Calculated properties

IrBa2 in Fm-3m was studied in r²SCAN+rVV10, where its mean atomic volume equals 33.6 Å3/atom.